Q: What does HSE06 give for KMnSb in Cmcm, #63?
A: The calculated direct band gap is 1.60 eV.

Task: estimate the PBEsol result for NaBO2 in P2_1/c, #14.
Answer: calculated direct band gap 4.42 eV

Task: estimate the HSE06 result for Cs2TeI4 in P4/mmm.
Answer: calculated direct band gap 1.98 eV

Task: estimate the HSE06 result for TlBaScBr6 in P321, #150.
Answer: calculated direct band gap 4.13 eV